Relaxed structures from a DFT study of TaAl3 (I4/mmm); D022 structure, under a constant hydrostatic pressure of 4 GPa, in tension along [100]

They can include metastable forms, forms that only their symmetry keeps from distorting, and reference structures, such as a clean host or a free molecule. Many lattices were held, and may come from another functional.

The crystal (TaAl3), relaxed in r2SCAN with its tensile strain held at 1% and its other strains free, under a hydrostatic pressure of 4 GPa:
{"group": "Immm", "cell": {"a": 3.786, "b": 3.838, "c": 8.408}, "sites": [["Al", "2a", 0, 0, 0], ["Al", "4j", 0, 0.5, 0.2499], ["Ta", "2c", 0, 0, 0.5]]}

The crystal (TaAl3), relaxed in r2SCAN with its tensile strain held at 2.5% and its other strains free, under a hydrostatic pressure of 4 GPa:
{"group": "Immm", "cell": {"a": 3.766, "b": 3.895, "c": 8.395}, "sites": [["Al", "2a", 0, 0, 0], ["Al", "4j", 0, 0.5, 0.2498], ["Ta", "2c", 0, 0, 0.5]]}

The crystal (TaAl3), relaxed in r2SCAN with its tensile strain held at 5% and its other strains free, under a hydrostatic pressure of 4 GPa:
{"group": "Immm", "cell": {"a": 3.737, "b": 3.99, "c": 8.374}, "sites": [["Al", "2a", 0, 0, 0], ["Al", "4j", 0, 0.5, 0.2494], ["Ta", "2c", 0, 0, 0.5]]}

The crystal (TaAl3), relaxed in r2SCAN with its tensile strain held at 7.5% and its other strains free, under a hydrostatic pressure of 4 GPa:
{"group": "Immm", "cell": {"a": 3.704, "b": 4.085, "c": 8.37}, "sites": [["Al", "2a", 0, 0, 0], ["Al", "4j", 0, 0.5, 0.249], ["Ta", "2c", 0, 0, 0.5]]}

The crystal (TaAl3), relaxed in r2SCAN with its tensile strain held at 10% and its other strains free, under a hydrostatic pressure of 4 GPa:
{"group": "Immm", "cell": {"a": 3.667, "b": 4.18, "c": 8.37}, "sites": [["Al", "2a", 0, 0, 0], ["Al", "4j", 0, 0.5, 0.2487], ["Ta", "2c", 0, 0, 0.5]]}

The crystal (TaAl3), relaxed in r2SCAN with its tensile strain held at 12.5% and its other strains free, under a hydrostatic pressure of 4 GPa:
{"group": "Immm", "cell": {"a": 3.625, "b": 4.275, "c": 8.385}, "sites": [["Al", "2a", 0, 0, 0], ["Al", "4j", 0, 0.5, 0.2484], ["Ta", "2c", 0, 0, 0.5]]}

The crystal (TaAl3), relaxed in r2SCAN with its tensile strain held at 13.75% and its other strains free, under a hydrostatic pressure of 4 GPa:
{"group": "Immm", "cell": {"a": 3.588, "b": 4.322, "c": 8.412}, "sites": [["Al", "2a", 0, 0, 0], ["Al", "4j", 0, 0.5, 0.2484], ["Ta", "2c", 0, 0, 0.5]]}

The crystal (TaAl3), relaxed in r2SCAN with its tensile strain held at 17.5% and its other strains free, under a hydrostatic pressure of 4 GPa:
{"group": "Immm", "cell": {"a": 3.072, "b": 4.465, "c": 8.989}, "sites": [["Al", "2a", 0, 0, 0], ["Al", "4j", 0, 0.5, 0.253], ["Ta", "2c", 0, 0, 0.5]]}

The crystal (TaAl3), relaxed in r2SCAN with its tensile strain held at 16.25% and its other strains free, under a hydrostatic pressure of 4 GPa:
{"group": "Immm", "cell": {"a": 3.433, "b": 4.417, "c": 8.568}, "sites": [["Al", "2a", 0, 0, 0], ["Al", "4j", 0, 0.5, 0.2495], ["Ta", "2c", 0, 0, 0.5]]}

The crystal (TaAl3), relaxed in r2SCAN with its tensile strain held at 15.62% and its other strains free, under a hydrostatic pressure of 4 GPa:
{"group": "Immm", "cell": {"a": 3.517, "b": 4.393, "c": 8.476}, "sites": [["Al", "2a", 0, 0, 0], ["Al", "4j", 0, 0.5, 0.2487], ["Ta", "2c", 0, 0, 0.5]]}

The crystal (TaAl3), relaxed in r2SCAN with its tensile strain held at 15% and its other strains free, under a hydrostatic pressure of 4 GPa:
{"group": "Immm", "cell": {"a": 3.546, "b": 4.37, "c": 8.448}, "sites": [["Al", "2a", 0, 0, 0], ["Al", "4j", 0, 0.5, 0.2485], ["Ta", "2c", 0, 0, 0.5]]}

The crystal (TaAl3), relaxed in r2SCAN with its tensile strain held at 14.57% and its other strains free, under a hydrostatic pressure of 4 GPa:
{"group": "Immm", "cell": {"a": 3.566, "b": 4.353, "c": 8.43}, "sites": [["Al", "2a", 0, 0, 0], ["Al", "4j", 0, 0.5, 0.2484], ["Ta", "2c", 0, 0, 0.5]]}

The crystal (TaAl3), relaxed in PBEsol with its tensile strain held at 1% and its other strains free, under a hydrostatic pressure of 4 GPa:
{"group": "Immm", "cell": {"a": 3.782, "b": 3.834, "c": 8.412}, "sites": [["Al", "2a", 0, 0, 0], ["Al", "4j", 0, 0.5, 0.2499], ["Ta", "2c", 0, 0, 0.5]]}

The crystal (TaAl3), relaxed in PBEsol with its tensile strain held at 2.5% and its other strains free, under a hydrostatic pressure of 4 GPa:
{"group": "Immm", "cell": {"a": 3.762, "b": 3.891, "c": 8.399}, "sites": [["Al", "2a", 0, 0, 0], ["Al", "4j", 0, 0.5, 0.2497], ["Ta", "2c", 0, 0, 0.5]]}

The crystal (TaAl3), relaxed in PBEsol with its tensile strain held at 5% and its other strains free, under a hydrostatic pressure of 4 GPa:
{"group": "Immm", "cell": {"a": 3.729, "b": 3.986, "c": 8.382}, "sites": [["Al", "2a", 0, 0, 0], ["Al", "4j", 0, 0.5, 0.2494], ["Ta", "2c", 0, 0, 0.5]]}

The crystal (TaAl3), relaxed in PBEsol with its tensile strain held at 7.5% and its other strains free, under a hydrostatic pressure of 4 GPa:
{"group": "Immm", "cell": {"a": 3.697, "b": 4.081, "c": 8.369}, "sites": [["Al", "2a", 0, 0, 0], ["Al", "4j", 0, 0.5, 0.249], ["Ta", "2c", 0, 0, 0.5]]}

The crystal (TaAl3), relaxed in PBEsol with its tensile strain held at 10% and its other strains free, under a hydrostatic pressure of 4 GPa:
{"group": "Immm", "cell": {"a": 3.657, "b": 4.176, "c": 8.379}, "sites": [["Al", "2a", 0, 0, 0], ["Al", "4j", 0, 0.5, 0.2488], ["Ta", "2c", 0, 0, 0.5]]}

The crystal (TaAl3), relaxed in PBEsol with its tensile strain held at 12.5% and its other strains free, under a hydrostatic pressure of 4 GPa:
{"group": "Immm", "cell": {"a": 3.605, "b": 4.271, "c": 8.405}, "sites": [["Al", "2a", 0, 0, 0], ["Al", "4j", 0, 0.5, 0.2487], ["Ta", "2c", 0, 0, 0.5]]}

The crystal (TaAl3), relaxed in PBEsol with its tensile strain held at 15% and its other strains free, under a hydrostatic pressure of 4 GPa:
{"group": "Immm", "cell": {"a": 3.494, "b": 4.366, "c": 8.501}, "sites": [["Al", "2a", 0, 0, 0], ["Al", "4j", 0, 0.5, 0.2494], ["Ta", "2c", 0, 0, 0.5]]}

The crystal (TaAl3), relaxed in PBEsol with its tensile strain held at 14.37% and its other strains free, under a hydrostatic pressure of 4 GPa:
{"group": "Immm", "cell": {"a": 3.537, "b": 4.342, "c": 8.459}, "sites": [["Al", "2a", 0, 0, 0], ["Al", "4j", 0, 0.5, 0.2491], ["Ta", "2c", 0, 0, 0.5]]}

The crystal (TaAl3), relaxed in PBEsol with its tensile strain held at 13.75% and its other strains free, under a hydrostatic pressure of 4 GPa:
{"group": "Immm", "cell": {"a": 3.562, "b": 4.318, "c": 8.438}, "sites": [["Al", "2a", 0, 0, 0], ["Al", "4j", 0, 0.5, 0.249], ["Ta", "2c", 0, 0, 0.5]]}

The crystal (TaAl3), relaxed in RPBE with its tensile strain held at 1% and its other strains free, under a hydrostatic pressure of 4 GPa:
{"group": "Immm", "cell": {"a": 3.83, "b": 3.882, "c": 8.511}, "sites": [["Al", "2a", 0, 0, 0], ["Al", "4j", 0, 0.5, 0.2499], ["Ta", "2c", 0, 0, 0.5]]}

The crystal (TaAl3), relaxed in RPBE with its tensile strain held at 2.5% and its other strains free, under a hydrostatic pressure of 4 GPa:
{"group": "Immm", "cell": {"a": 3.81, "b": 3.94, "c": 8.498}, "sites": [["Al", "2a", 0, 0, 0], ["Al", "4j", 0, 0.5, 0.2498], ["Ta", "2c", 0, 0, 0.5]]}

The crystal (TaAl3), relaxed in RPBE with its tensile strain held at 5% and its other strains free, under a hydrostatic pressure of 4 GPa:
{"group": "Immm", "cell": {"a": 3.779, "b": 4.036, "c": 8.478}, "sites": [["Al", "2a", 0, 0, 0], ["Al", "4j", 0, 0.5, 0.2494], ["Ta", "2c", 0, 0, 0.5]]}

The crystal (TaAl3), relaxed in RPBE with its tensile strain held at 7.5% and its other strains free, under a hydrostatic pressure of 4 GPa:
{"group": "Immm", "cell": {"a": 3.747, "b": 4.132, "c": 8.47}, "sites": [["Al", "2a", 0, 0, 0], ["Al", "4j", 0, 0.5, 0.2492], ["Ta", "2c", 0, 0, 0.5]]}

The crystal (TaAl3), relaxed in RPBE with its tensile strain held at 10% and its other strains free, under a hydrostatic pressure of 4 GPa:
{"group": "Immm", "cell": {"a": 3.706, "b": 4.228, "c": 8.475}, "sites": [["Al", "2a", 0, 0, 0], ["Al", "4j", 0, 0.5, 0.249], ["Ta", "2c", 0, 0, 0.5]]}

The crystal (TaAl3), relaxed in RPBE with its tensile strain held at 12.5% and its other strains free, under a hydrostatic pressure of 4 GPa:
{"group": "Immm", "cell": {"a": 3.66, "b": 4.325, "c": 8.496}, "sites": [["Al", "2a", 0, 0, 0], ["Al", "4j", 0, 0.5, 0.2489], ["Ta", "2c", 0, 0, 0.5]]}

The crystal (TaAl3), relaxed in RPBE with its tensile strain held at 15% and its other strains free, under a hydrostatic pressure of 4 GPa:
{"group": "Immm", "cell": {"a": 3.546, "b": 4.421, "c": 8.597}, "sites": [["Al", "2a", 0, 0, 0], ["Al", "4j", 0, 0.5, 0.2497], ["Ta", "2c", 0, 0, 0.5]]}

The crystal (TaAl3), relaxed in RPBE with its tensile strain held at 14.37% and its other strains free, under a hydrostatic pressure of 4 GPa:
{"group": "Immm", "cell": {"a": 3.588, "b": 4.396, "c": 8.554}, "sites": [["Al", "2a", 0, 0, 0], ["Al", "4j", 0, 0.5, 0.2493], ["Ta", "2c", 0, 0, 0.5]]}

The crystal (TaAl3), relaxed in RPBE with its tensile strain held at 13.75% and its other strains free, under a hydrostatic pressure of 4 GPa:
{"group": "Immm", "cell": {"a": 3.613, "b": 4.373, "c": 8.533}, "sites": [["Al", "2a", 0, 0, 0], ["Al", "4j", 0, 0.5, 0.2492], ["Ta", "2c", 0, 0, 0.5]]}
